When V_O near the orthorhombic Hf₀.₅Zr₀.₅O₂(100)/amorphous Al₂O₃ interface (distance from interface 2 into o-Hf₀.₅Zr₀.₅O₂: 2.1 Å, site bonded to 1 hafnium and 2 zirconium atoms) is calculated with HSE06 hybrid DFT (remark: one site in one model; a metastable level; this method missed its lab check; includes rebonding), the vertical -2 → -1 transition level above the valence band maximum of orthorhombic Hf₀.₅Zr₀.₅O₂ is 4.15 eV, the relaxation energy after the vertical transition from charge -2 to -1 is 0.90 eV and the 1D configuration coordinate offset ΔQ, charge states -1/-2 is 5.4 amu^½ Å.
When interstitial O near the orthorhombic Hf₀.₅Zr₀.₅O₂(100)/amorphous SiO₂ interface (0.1 Å into the orthorhombic Hf0.5Zr0.5O2 from interface 1, bonded to 2 Hf + 1 Zr at charge +1, bonded to 1 Hf + 1 Si + 1 Zr at charge -2) is calculated with HSE06 hybrid DFT (remark: one site in one model; the defect moves or rebonds away from this site; this method missed its lab check; includes rebonding), the vertical +1 → 0 transition level above the valence band maximum of orthorhombic Hf₀.₅Zr₀.₅O₂ is 3.74 eV, the relaxation energy after the vertical transition from charge +1 to 0 is 1.97 eV and the 1D configuration coordinate offset ΔQ, charge states +1/0 is 13.3 amu^½ Å.